First-principles data

Q: What does r²SCAN give for PdAuCu2In4Sn8 (space group C2/m)?
A: The mean distance from Au to its 8 nearest neighbours is 2.856 Å and the mean distance from Pd to its 8 nearest neighbours is 2.795 Å.

Q: What does PBEsol give for Ag4Au4Ga2Sb (space group C2/m)?
A: The mean distance from Au to its 8 nearest neighbours is 2.841 Å and the mean distance from Ag to its 8 nearest neighbours is 2.879 Å.